Calculated properties

We ran HSE06 on Mg3Sb2O8 in R-3m and found that its calculated electronic band gap is 3.22 eV.